Computed values

3C-SiC (F-43m), Zn on Si's site, net spin 2 μB at charge 0 and 1 μB at charge -1 | DD-r2SCAN (remark: the carrier changes its orbital on the way; such barriers missed their lab check, and real ones can be far lower) | Marcus barrier for electron capture in charge state 0: 1.32 eV | nonradiative hole capture barrier in the Marcus approximation, charge state -1 before capture: 0.29 eV
Si, Bi_Si–Te_Si center, net spin moment: 1 μB for charge +2, 0 μB for charge +1 | DD-r2SCAN (remark: one charge is never the lowest (negative U); it has rearranged away from the named sites; the pair isn't bound at some charges; other motions may carry the capture; such barriers missed their lab check, and real ones can be far lower) | Marcus barrier for electron capture in charge state +2: 0.25 eV